compound	space group	functional	distance to the next valence band [eV]
Na<sub>2</sub>CdGe<sub>2</sub>Se<sub>6</sub>	Cc	r2SCAN+rVV10	0.00